Simulation summary

We ran r²SCAN on HSE06 geometries on the F-P pair (FN–PN) in hexagonal GaN (charge +1, spin 1/2, about C1 symmetry, nucleus: Ga with 4 N at 1.93 to 1.95 Å, 5.17 Å from the atom with the most spin) (remark: this charge is never the stable one; the isotropic part lacks core polarization; in a test radical the isotropic part was over 25% off the all-electron value) and found that its isotropic ⁶⁹Ga hyperfine coupling a is 50.9 MHz and its axial ⁶⁹Ga hyperfine coupling b (A∥ = a + 2b) is 3.15 MHz.